DFT results

anatase TiO2 in #141, -2.25% uniaxial strain along [001], other dimensions held
functional: DFT (PBE)
ε(0): 55
experiment: unstrained TiO2 (anatase, I41/amd): static permittivity 31

Al3InN4 in #221
functional: DFT (PBEsol)
ε(0): 45

K4HgP2 in #166
functional: DFT (PBE)
remark: doubtful
ε(0): 9

HfZrO4 in #65, +4.5% shear strain between [100] and [010]
functional: DFT (PBE)
ε(0): 34
experiment: Hf0.5Zr0.5O2 (alloy): static permittivity 61 (10 nm film, 1 kHz, zero bias, oxygen-deficient (0.1 s ozone dose), mixed orthorhombic/tetragonal, small-signal capacitance)